First-principles data

NiAs-type PtSn (P63/mmc)
functional: r²SCAN
electron phonon coupling lambda: 0.37
three lowest branches share of lambda: 51 %
superconducting temperature: 0.00 K
superconducting temperature anisotropic: 0.12 K
Sommerfeld coefficient with phonon enhancement: 2.2 mJ/(K² mol of formula units)
states of both spins at Fermi level: 0.34 per eV per atom
lab value: superconducting temperature 0.37 K (B8_1)

monoclinic FeNi3 (C2/m, No. 12)
functional: PBEsol
electron phonon coupling lambda (carriers by spin, minority): 0.52
transport electron phonon coupling (carriers by spin, minority): 0.55

orthorhombic Cu6AlGe (Pmm2, No. 25)
functional: r²SCAN
electron phonon coupling lambda: 0.29
three lowest branches share of lambda: 25 %
superconducting temperature: 0.00 K
superconducting temperature anisotropic: 0.00 K
Sommerfeld coefficient with phonon enhancement: 6.8 mJ/(K² mol of formula units)
states of both spins at Fermi level: 0.28 per eV per atom

tetragonal Ta5Mo4Mn (P4/mmm, No. 123)
functional: PBEsol + SOC
electron phonon coupling lambda: 0.22
three lowest branches share of lambda: 13 %
superconducting temperature: 0.00 K
superconducting temperature anisotropic: 0.00 K
Sommerfeld coefficient with phonon enhancement: 14 mJ/(K² mol of formula units)
states of both spins at Fermi level: 0.49 per eV per atom